Computed values

Within DFT (r2SCAN), the (110) surface plane of ScTiAg4 (space group P4/mmm) (9.7 Å film) is found to have a magnetic moment per atom of 0.24 μB per atom.
Within HISS, SrVZnF6 (space group P312) is found to have a magnetic moment per atom of 0.33 μB per atom.
MnFe2PtNi2 (space group P4mm) was studied in HISS (remark: not the ground state; doubtful: the cells may be in different spin or electronic states, so their differences needn't come from the stated change), where its magnetic moment per atom equals 2.01 μB per atom.
Within optB88-vdW, the (100) surface plane of TiCo5 (space group Cmmm) (5.2 Å film) (remark: doubtful) is found to have a magnetic moment per atom of 1.06 μB per atom.
Within HSE03, Ca2CoWO6 (space group Fm-3m) (remark: doubtful: the run may have ended in a false, metastable or unconverged electronic or spin state) is found to have a magnetic moment per atom of 0.10 μB per atom.
Within DFT (r2SCAN), SmNi2Ge2 (space group I4/mmm) is found to have a magnetic moment per atom of 1.21 μB per atom.
The (0001) surface plane of PtNi2Cu3 (space group R-3m) (18.8 Å film) was studied in DFT-PBEsol, where its magnetic moment per atom equals 0.14 μB per atom.
Within hybrid DFT (HSE06), the (100) surface plane of Ni3Cu (space group Imm2) (6.1 Å film) is found to have a magnetic moment per atom of 0.69 μB per atom.
Sc3Mn2IrSnGe2 (space group Amm2) was studied in DFT (r2SCAN), where its magnetic moment per atom equals 0.82 μB per atom.
The (11-20) surface of beta-USi2 (space group P6/mmm) (10.0 Å film) was studied in mTASK, where its magnetic moment per atom equals 0.92 μB per atom.
Within DFT (r2SCAN), the (100) surface of FeGe2 (space group I4/mcm) (8.7 Å film) is found to have a magnetic moment per atom of 0.67 μB per atom.
Within vdW-DF, FeIr2Ni8 (space group C2/m) is found to have a magnetic moment per atom of 0.68 μB per atom.